Calculated properties

crystal  symmetry  method  heat of formation [eV atom⁻¹]
Li2InPb2  I4/mmm  DFT-r2SCAN  -0.22